When cadmium diffusing by the vacancy mechanism in cubic titanium nitride (TiN) [Fm-3m, #225] (replacing titanium, with a titanium-site vacancy as its partner) is calculated with DFT (r2SCAN) (remark: not checked against measurements; activation energies built on it missed their lab check), the barrier to long-range 3D migration is 3.55 eV and the highest saddle-point energy for solute jumps, relative to the most stable solute–vacancy pair is 1.28 eV.

We ran DFT (PBEsol) on diffusion of the pair of substitutional Co and a vacancy on Ni sites in bulk MnP-type NiSi (remark: not checked against measurements) and found that its E_m is 2.67 eV.

We ran PBEsol on r2SCAN geometries on Sn migration by the vacancy mechanism in MoP [P-6m2] (on P's site, paired with a vacancy of P) (remark: not checked against measurements; activation energies built on it missed their lab check) and found that its migration energy in the (001) plane is 2.17 eV, its upper limit on the migration energy for diffusion in all three dimensions is 4.21 eV and its highest saddle-point energy for solute jumps, relative to the most stable solute–vacancy pair is 2.17 eV.

We ran DFT (r2SCAN) on gallium diffusing by the vacancy mechanism in hexagonal zirconium (Zr) [P63/mmc, #194] (replacing zirconium, with a zirconium-site vacancy as its partner) (remark: not checked against measurements) and found that its migration energy in the (001) plane is 0.95 eV, its upper limit on the migration energy for diffusion in all three dimensions is 1.10 eV, its highest saddle-point energy for solute jumps, relative to the most stable solute–vacancy pair is 0.95 eV and its binding energy of the solute–vacancy pair (positive values mean binding) is 0.05 eV.

When Os migration by the vacancy mechanism in NbC [Fm-3m] (on Nb's site, paired with a vacancy of Nb) is calculated with RPBE on r2SCAN geometries (remark: not checked against measurements; the ideal crystal is unstable in this method; activation energies built on it missed their lab check), the barrier to long-range 3D migration is 4.12 eV and the highest saddle-point energy for solute jumps, relative to the most stable solute–vacancy pair is 2.78 eV.

We ran DFT (r2SCAN) on diffusion of the pair of substitutional Mo and a vacancy on Al sites in bulk θ-CuAl2 (remark: not checked against measurements) and found that its E_m is 1.47 eV.

We ran DFT (r2SCAN) on migration of the zinc interstitial in quartz-type germanium dioxide (path: the lowest for long-range travel along one line, charge +2) (remark: not checked against measurements) and found that its migration energy is 0.19 eV.

We ran DFT (r2SCAN) on Cr migration by the interstitial mechanism in Nb [Im-3m] (remark: not checked against measurements; activation energies built on it missed their lab check) and found that its barrier to long-range 3D migration is 0.13 eV.

We ran optB86b-vdW on r2SCAN geometries on Au migration by the vacancy mechanism in NbSi2 [P6222] (on Si's site, paired with a vacancy of Si) (remark: not checked against measurements; activation energies built on it missed their lab check) and found that its activation energy for migration in the [001] direction is 0.80 eV, its upper limit on the migration energy for diffusion in all three dimensions is 0.99 eV and its highest saddle-point energy for solute jumps, relative to the most stable solute–vacancy pair is 0.66 eV.

We ran RPBE on r2SCAN geometries on osmium diffusing by the vacancy mechanism in cubic Ru1 Ti1 [Pm-3m, #221] (replacing titanium, with a titanium-site vacancy as its partner) (remark: not checked against measurements; an upper bound; activation energies built on it missed their lab check) and found that its barrier to long-range 3D migration is 2.73 eV and its highest saddle-point energy for solute jumps, relative to the most stable solute–vacancy pair is 1.87 eV.

We ran DFT (r2SCAN) on F migration by the interstitial mechanism in zinc-blende GaSb [F-43m] (path: the lowest for long-range travel, charge -1) (remark: not checked against measurements) and found that its migration energy is 0.67 eV, its migration volume (positive if pressure raises the barrier) is 0.9 Å3, its ∂E_m/∂ε_biax in the (001) plane, tensile strain positive is -4 meV/%, its minimum strain derivative of the migration barrier over orientations, uniaxial stress along [110] (tensile strain positive) is -24 meV/% and its (∂E_m/∂ε)_max over orientations, uniaxial stress along [110], tension positive is 20 meV/%.

When ruthenium diffusing by the vacancy mechanism in cubic hafnium carbide (HfC) [Fm-3m, #225] (replacing carbon, with a carbon-site vacancy as its partner) is calculated with PBEsol on r2SCAN geometries (remark: not checked against measurements; activation energies built on it missed their lab check), the barrier to long-range 3D migration is 2.58 eV and the highest saddle-point energy for solute jumps, relative to the most stable solute–vacancy pair is 0.41 eV.